Calculated properties

At the rVV10 level, TiSHCl in R3m shows a hole effective mass m_h* harmonically averaged over directions of 1.237 m0 and a median ħω of optical transitions of 3.834 eV.

At the EV93 level, Ba4ZnO5 in I4 shows a hole effective mass m_h* harmonically averaged over directions of 1.629 m0.